Computed values

DFT-PBEsol gives ordered Zr$_{0.5}$Hf$_{0.5}$N [R$\bar{3}$m] a resistivity times mean free path, ρλ (in the basal plane) of 6.995 10⁻¹⁶ Ω m² and a resistivity times mean free path, ρλ (along c) of 8.097 10⁻¹⁶ Ω m².

DFT-PBEsol predicts that LaNi$_{2}$Sn [R$\bar{3}$m] has a resistivity times mean free path, ρλ (in the basal plane) of 9.483 10⁻¹⁶ Ω m², a resistivity times mean free path, ρλ (along c) of 16.52 10⁻¹⁶ Ω m², a Poisson's ratio (Hill average) of 0.323, a longitudinal speed of sound in a polycrystal of 4.084 km/s, a transverse speed of sound in a polycrystal of 2.090 km/s and an elastic Debye temperature of 258.8 K.

DFT-r2SCAN gives PtIrAl2 [I-4m2] a resistivity times mean free path, ρλ (in the basal plane) of 10.82 10⁻¹⁶ Ω m² and a resistivity times mean free path, ρλ (along c) of 12.16 10⁻¹⁶ Ω m².

DFT-PBEsol gives TaWMoN$_{3}$ [R3] a resistivity times mean free path, ρλ (in the basal plane) of 7.701 10⁻¹⁶ Ω m², a resistivity times mean free path, ρλ (along c) of 6.522 10⁻¹⁶ Ω m², a Poisson's ratio (Hill average) of 0.274, a longitudinal speed of sound in a polycrystal of 6.904 km/s, a transverse speed of sound in a polycrystal of 3.853 km/s and an elastic Debye temperature of 589.0 K.

DFT-PBEsol gives CaPdAgGa [R3m] (at the lattice parameters of CaPdCuGa) a resistivity times mean free path, ρλ (in the basal plane) of 8.225 10⁻¹⁶ Ω m² and a resistivity times mean free path, ρλ (along c) of 19.73 10⁻¹⁶ Ω m².

DFT-PBEsol gives rocksalt zirconium mononitride [Fm$\bar{3}$m] (+1.5% biaxial strain parallel to (111)) a resistivity times mean free path, ρλ (in the basal plane) of 6.711 10⁻¹⁶ Ω m², a resistivity times mean free path, ρλ (along c) of 6.739 10⁻¹⁶ Ω m², an energy relative to the unstrained cell of 6.795 meV/atom and a mean in-plane stress, positive in tension of 6.258 GPa.

DFT-r2SCAN gives TiNiAl$_{2}$ [P4/mmm] a resistivity times mean free path, ρλ (in the basal plane) of 13.15 10⁻¹⁶ Ω m² and a resistivity times mean free path, ρλ (along c) of 13.90 10⁻¹⁶ Ω m².

DFT-PBEsol gives L10 TiIr a resistivity times mean free path, ρλ (in the basal plane) of 7.030 10⁻¹⁶ Ω m² and a resistivity times mean free path, ρλ (along c) of 5.007 10⁻¹⁶ Ω m².

DFT-PBEsol gives LaPtAl$_{3}$ [I4mm] a resistivity times mean free path, ρλ (in the basal plane) of 14.22 10⁻¹⁶ Ω m², a resistivity times mean free path, ρλ (along c) of 16.66 10⁻¹⁶ Ω m², a Poisson's ratio (Hill average) of 0.296, a longitudinal speed of sound in a polycrystal of 4.831 km/s, a transverse speed of sound in a polycrystal of 2.601 km/s and an elastic Debye temperature of 318.3 K.

DFT-r2SCAN gives W$_{2}$IrCo [P4/mmm] a resistivity times mean free path, ρλ (in the basal plane) of 7.370 10⁻¹⁶ Ω m² and a resistivity times mean free path, ρλ (along c) of 12.59 10⁻¹⁶ Ω m².

DFT-PBEsol predicts that LaPt$_{2}$Ag$_{3}$ [P6/mmm] has a resistivity times mean free path, ρλ (in the basal plane) of 32.92 10⁻¹⁶ Ω m², a resistivity times mean free path, ρλ (along c) of 12.27 10⁻¹⁶ Ω m², a Poisson's ratio (Hill average) of 0.332, a longitudinal speed of sound in a polycrystal of 4.021 km/s, a transverse speed of sound in a polycrystal of 2.015 km/s and an elastic Debye temperature of 250.9 K.

r2SCAN+rVV10 predicts that NiCu2 [P-3m1] has a resistivity times mean free path, ρλ (in the basal plane) of 6.297 10⁻¹⁶ Ω m² and a resistivity times mean free path, ρλ (along c) of 9.552 10⁻¹⁶ Ω m².

DFT-PBEsol predicts that MgYPdAg [R3m] (on the lattice of MgLaPdAg) has a resistivity times mean free path, ρλ (in the basal plane) of 10.16 10⁻¹⁶ Ω m² and a resistivity times mean free path, ρλ (along c) of 23.01 10⁻¹⁶ Ω m².

DFT-PBEsol predicts that ScTaO$_{2}$ [R3m] (at the lattice parameters of ScTaN$_{2}$) has a resistivity times mean free path, ρλ (in the basal plane) of 13.58 10⁻¹⁶ Ω m² and a resistivity times mean free path, ρλ (along c) of 14.36 10⁻¹⁶ Ω m².

DFT-PBEsol predicts that LaYAg$_{2}$ [P4/mmm] has a resistivity times mean free path, ρλ (in the basal plane) of 10.76 10⁻¹⁶ Ω m² and a resistivity times mean free path, ρλ (along c) of 16.94 10⁻¹⁶ Ω m².

DFT-r2SCAN gives TiZnAl [P$\bar{6}$m2] (at the lattice parameters of TiZnGa) a resistivity times mean free path, ρλ (in the basal plane) of 37.77 10⁻¹⁶ Ω m² and a resistivity times mean free path, ρλ (along c) of 8.762 10⁻¹⁶ Ω m².